Formula	Space group	System	Theory	Remark	Energy relative to the P3m1 order with 17% unlike pairs [meV/atom]
ordered InSe0.75S0.25	P-6m2	-	LDA	-	-0.462
Al2GaN3	P63mc	-	PW91	-	-0.125
AlGa2As3	P3m1	P3m1 ordering, 33% unlike pairs	PBE	-	0.721
Zn2MgO3	P3m1	P3m1 ordering, 33% unlike pairs	PBE	-	-2.441
AlGa2N3	P3m1	P3m1 ordering, 33% unlike pairs	HSE06	doubtful: it includes the strain energy of another functional's geometry	0.671
Al2Sc3YN6	P3m1	P3m1 ordering, 8% unlike pairs	PBEsol	doubtful: it includes the strain energy of another functional's geometry	2.356
ordered InP0.5As0.5	P3m1	P3m1 ordering, 33% unlike pairs	PBEsol+D3	doubtful: it includes the strain energy of another functional's geometry	0.222
ordered Ga0.5Al0.5N	P3m1	P3m1 ordering, 33% unlike pairs	PBEsol	-	1.068
ZnMg2O3	P3m1	P3m1 ordering, 33% unlike pairs	HSE06	doubtful: it includes the strain energy of another functional's geometry	-2.304
ordered GaP0.5As0.5	P3m1	P3m1 ordering, 33% unlike pairs	r2SCAN	-	0.080
ordered AlAs0.5P0.5	R3m	-	r2SCAN	doubtful: it includes the strain energy of another functional's geometry	0.052
ordered In0.5Al0.5P	P3m1	P3m1 ordering, 33% unlike pairs	MS2	-	-1.766
Ga3PAs2	P63mc	-	GFN1-xTB (tight binding)	-	-2.566
ordered Sn0.25Si0.25Ge0.5	R3m	-	PBEsol	-	0.709